Simulation summary

- Ru(cyclo[C(CH2CH2)CHCHCHCHCH])(chd) adsorbed on Ru(10-15), chd: 1,3-cyclohexadiene: rev-vdW-DF2 (remark: a bond is so stretched that an adsorbate may be little more than its pieces; some starts fell apart, so it may be short-lived) Bader charge on the adsorbate (net) -0.70 e, adsorption-induced work function shift Δφ for a surface area of 1.69 nm² per adsorbate -0.97 eV, highest-frequency harmonic mode of the adsorbate 3096 cm^-1
- CO adsorbed on aminated monoclinic HfO2(001), with 3.8 bridging NH2 and 3.8 bridging OH per nm², molecularly adsorbed at 0.95 per nm²: r2SCAN+rVV10 (remark: the surface is metastable, as it has a lower form) Bader charge on the adsorbate (net, positive for electron loss) -0.04 e, E_vac(after adsorption) − E_vac(before adsorption) -0.09 eV